Relaxed structures from a DFT study of N at the Σ5 (001) twist grain boundary in fcc Ir

They can include metastable forms and reference structures, such as a clean host or a free molecule. Learned potentials proposed many of the starting structures, and made any amorphous part.

A bicrystal and its third vector (Ir140N), relaxed in r2SCAN:
141
Lattice="6.0794 6.0794 0.0014 -6.0794 6.0794 -0.0012 -1.2167 -2.4324 27.4921" pbc="T T T"
Ir 0 0.004 0.862
Ir 0 6.08 0.862
Ir -1.23 2.447 1.169
Ir 1.234 3.636 1.172
Ir -2.444 4.851 1.17
Ir 3.636 4.851 1.17
Ir -3.634 7.312 1.168
Ir 2.446 7.312 1.17
Ir -1.229 8.527 1.168
Ir 1.234 9.715 1.172
Ir 0.607 1.813 3.001
Ir -3.037 3.042 3.038
Ir 3.042 3.04 3.04
Ir -0.603 4.271 3
Ir -4.265 5.476 3.001
Ir 1.813 5.477 3.003
Ir -1.81 6.688 3
Ir 4.271 6.685 3.002
Ir 0.608 7.895 3
Ir -0.604 10.348 2.999
Ir 0.004 0.001 4.939
Ir -1.203 2.435 4.936
Ir 1.207 3.647 4.937
Ir -2.433 4.877 4.937
Ir 3.648 4.876 4.937
Ir 0.002 6.082 4.939
Ir -3.641 7.285 4.938
Ir 2.437 7.286 4.937
Ir -1.202 8.515 4.939
Ir 1.208 9.726 4.94
Ir 0.627 1.821 6.861
Ir -3.037 3.045 6.86
Ir 3.043 3.038 6.861
Ir -0.62 4.261 6.86
Ir -4.256 5.459 6.861
Ir 1.821 5.458 6.858
Ir -1.816 6.702 6.862
Ir 4.266 6.703 6.859
Ir 0.624 7.905 6.866
Ir -0.618 10.336 6.864
Ir 0.006 0.006 8.788
Ir -1.213 2.439 8.772
Ir 1.221 3.643 8.772
Ir -2.433 4.878 8.797
Ir 3.655 4.884 8.773
Ir 0.002 6.075 8.789
Ir -3.64 7.282 8.797
Ir 2.431 7.276 8.774
Ir -1.202 8.516 8.794
Ir 1.211 9.725 8.795
Ir -1.806 0.602 10.716
Ir 0.602 1.82 10.714
Ir -3.035 3.019 10.67
Ir 3.042 3.061 10.671
Ir -0.593 4.26 10.713
Ir -4.27 5.476 10.727
Ir 1.815 5.477 10.719
Ir -1.801 6.684 10.725
Ir 0.609 7.883 10.728
Ir -0.601 10.356 10.727
Ir -1.216 2.418 12.561
Ir -4.856 3.617 12.567
Ir 1.225 3.661 12.563
Ir -2.43 4.69 12.559
Ir 3.641 4.858 12.566
Ir 2.448 7.303 12.563
Ir -3.639 7.469 12.559
Ir -1.215 8.544 12.566
Ir -0.042 -0.02 12.863
Ir 0.054 6.098 12.864
N -3.034 6.08 13.747
Ir -3.052 2.991 14.636
Ir 3.066 3.085 14.64
Ir -0.618 1.817 14.934
Ir -5.494 4.258 14.927
Ir 0.629 4.259 14.933
Ir -1.643 5.476 14.934
Ir 4.273 5.482 14.931
Ir -4.426 6.684 14.934
Ir 1.821 6.676 14.929
Ir -0.571 7.9 14.928
Ir -0.012 0.004 16.829
Ir -2.429 1.224 16.776
Ir 1.227 2.438 16.781
Ir -1.213 3.639 16.776
Ir -3.642 4.844 16.769
Ir 2.438 4.851 16.776
Ir 0.027 6.08 16.827
Ir -2.428 7.312 16.768
Ir 1.245 8.51 16.766
Ir -1.229 9.726 16.762
Ir -1.839 -0.611 18.72
Ir -0.597 1.821 18.724
Ir -3.029 3.04 18.699
Ir 3.039 3.038 18.7
Ir -5.469 4.246 18.7
Ir 0.607 4.256 18.722
Ir -1.833 5.477 18.697
Ir -4.234 6.682 18.705
Ir 1.85 6.69 18.729
Ir -0.599 7.91 18.702
Ir 0.011 -0.008 20.642
Ir -2.419 1.227 20.637
Ir -4.868 2.424 20.628
Ir 1.216 2.422 20.635
Ir -1.213 3.656 20.626
Ir -3.641 4.862 20.633
Ir 2.437 4.86 20.638
Ir 0.004 6.072 20.642
Ir -2.419 7.305 20.632
Ir -1.208 9.733 20.621
Ir -1.815 -0.598 22.558
Ir -0.605 1.813 22.558
Ir -3.047 3.044 22.551
Ir 3.035 3.043 22.553
Ir -5.453 4.252 22.555
Ir 0.627 4.252 22.559
Ir -1.816 5.484 22.557
Ir -4.248 6.686 22.561
Ir 1.83 6.689 22.565
Ir -0.605 7.893 22.556
Ir 0.018 0.002 24.498
Ir -2.441 1.217 24.493
Ir -4.858 2.423 24.496
Ir 1.222 2.423 24.498
Ir -1.212 3.646 24.453
Ir -3.642 4.875 24.494
Ir 2.44 4.874 24.494
Ir 0.017 6.079 24.498
Ir -2.439 7.296 24.494
Ir -1.21 9.725 24.453
Ir -1.807 -0.622 26.323
Ir -0.615 1.839 26.326
Ir -3.017 3.051 26.326
Ir 3.063 3.052 26.328
Ir -5.484 4.242 26.326
Ir 0.596 4.245 26.327
Ir -1.808 5.457 26.323
Ir -0.614 7.918 26.325
Ir -4.25 6.687 26.624
Ir 1.828 6.689 26.63

A bicrystal and its third vector (Ir70N), relaxed in r2SCAN:
71
Lattice="6.0794 0 0.0011 0 6.0794 0.0002 -1.2179 -2.4319 27.5443" pbc="T T T"
Ir 0.001 0.002 0.864
Ir 2.446 1.234 1.172
Ir 4.85 2.448 1.17
Ir 1.235 3.637 1.174
Ir 3.636 4.852 1.172
Ir 4.27 0.608 3.004
Ir 0.608 1.816 3
Ir 3.043 3.042 3.042
Ir 5.476 4.27 3
Ir 1.814 5.477 3.005
Ir 0.003 0.003 4.939
Ir 2.439 1.207 4.939
Ir 4.878 2.435 4.941
Ir 1.208 3.648 4.941
Ir 3.648 4.878 4.939
Ir 4.267 0.624 6.862
Ir 0.627 1.826 6.866
Ir 3.043 3.042 6.863
Ir 5.461 4.258 6.866
Ir 1.821 5.46 6.861
Ir 0.004 0.002 8.793
Ir 2.433 1.195 8.787
Ir 4.865 2.441 8.784
Ir 1.224 3.643 8.783
Ir 3.654 4.887 8.787
Ir 1.806 -0.599 10.724
Ir 4.282 0.602 10.723
Ir 0.603 1.814 10.722
Ir 3.044 3.041 10.662
Ir 5.486 4.269 10.722
Ir 2.438 1.38 12.575
Ir 4.877 2.438 12.577
Ir 1.212 3.646 12.577
Ir 3.653 4.703 12.575
Ir 0.006 0.001 12.857
N 3.045 0.002 13.775
Ir 3.045 3.04 14.7
Ir 4.424 -0.605 14.976
Ir 1.664 0.608 14.974
Ir -0.601 1.833 14.975
Ir 0.61 4.247 14.974
Ir 2.439 -1.237 16.827
Ir 3.646 1.238 16.828
Ir 1.232 2.44 16.828
Ir 4.858 3.64 16.825
Ir 0.006 0.004 16.892
Ir 4.236 -0.608 18.763
Ir 1.851 0.611 18.771
Ir -0.598 1.819 18.768
Ir 3.042 3.041 18.75
Ir 0.605 4.261 18.767
Ir 2.435 -1.219 20.69
Ir 0.006 -0.006 20.696
Ir 3.657 1.231 20.69
Ir 1.21 2.425 20.684
Ir 4.868 3.656 20.677
Ir 0.625 -1.826 22.61
Ir 4.262 -0.596 22.612
Ir 1.828 0.61 22.617
Ir -0.608 1.815 22.61
Ir 3.032 3.045 22.608
Ir 2.436 -1.203 24.547
Ir 3.638 1.217 24.547
Ir 4.868 3.647 24.509
Ir 0.016 0.002 24.551
Ir 1.219 2.425 24.552
Ir 0.595 -1.834 26.381
Ir 4.27 -0.62 26.378
Ir -0.617 1.839 26.379
Ir 3.061 3.052 26.38
Ir 1.827 0.61 26.682
